Calculated properties

- a-InGaZnO4 model prepared by cooling at 270 K/ps, 96 O atoms, quenched structure 2, no defects: r2SCAN meta-GGA (remark: such values missed their lab check; a learned potential made the glass) mean size of the quadrupole coupling C_Q of ¹⁷O (over all) 4.04 MHz, mean size of the quadrupole coupling C_Q of ¹⁷O (over the 57 bonded to 3 metals) 4.76 MHz, mean size of the quadrupole coupling C_Q of ¹⁷O (over the 39 bonded to 4 metals) 2.97 MHz
- a-InGaZnO (In:Ga:Zn = 2:1:1), 99 O atoms, quenched structure 2, no defects: LAK on r2SCAN geometries (remark: such values missed their lab check; a learned potential made the glass) mean size of the quadrupole coupling C_Q of ¹⁷O (over all) 3.11 MHz, mean size of the quadrupole coupling C_Q of ¹⁷O (over the 42 bonded to 3 metals) 4.21 MHz, mean size of the quadrupole coupling C_Q of ¹⁷O (over the 57 bonded to 4 metals) 2.30 MHz
- a-InGaZnO (In:Ga:Zn = 2:2:1), 98 O atoms, quenched structure 3, no defects: r2SCAN meta-GGA (remark: such values missed their lab check; a learned potential made the glass) mean size of the quadrupole coupling C_Q of ¹⁷O (over all) 3.86 MHz, mean size of the quadrupole coupling C_Q of ¹⁷O (over the 54 bonded to 3 metals) 4.92 MHz, mean size of the quadrupole coupling C_Q of ¹⁷O (over the 41 bonded to 4 metals) 2.57 MHz, mean size of the quadrupole coupling C_Q of ¹⁷O (over the 3 bonded to 5 metals) 2.41 MHz
- amorphous Ga-Zn oxide (Ga:Zn = 1:1), 90 O atoms, defect-free, quenched sample 1: r2SCAN meta-GGA (remark: such values missed their lab check; a learned potential made the glass) mean size of the quadrupole coupling C_Q of ¹⁷O (over all) 4.22 MHz, mean size of the quadrupole coupling C_Q of ¹⁷O (over the 55 bonded to 3 metals) 5.08 MHz, mean size of the quadrupole coupling C_Q of ¹⁷O (over the 33 bonded to 4 metals) 2.77 MHz
- a-InGaZnO (In:Ga:Zn = 5:1:6), 90 O atoms, quenched structure 1, no defects: r2SCAN with semicore states (remark: such values missed their lab check; a learned potential made the glass) mean size of the quadrupole coupling C_Q of ¹⁷O (over all) 2.89 MHz, mean size of the quadrupole coupling C_Q of ¹⁷O (over the 17 bonded to 3 metals) 3.97 MHz, mean size of the quadrupole coupling C_Q of ¹⁷O (over the 72 bonded to 4 metals) 2.65 MHz
- amorphous In-Ga-Zn oxide (In:Ga:Zn = 3:1:2), 96 O atoms, defect-free, quenched sample 7: r2SCAN with semicore states (remark: such values missed their lab check; a learned potential made the glass) mean size of the quadrupole coupling C_Q of ¹⁷O (over all) 3.06 MHz, mean size of the quadrupole coupling C_Q of ¹⁷O (over the 29 bonded to 3 metals) 4.25 MHz, mean size of the quadrupole coupling C_Q of ¹⁷O (over the 67 bonded to 4 metals) 2.55 MHz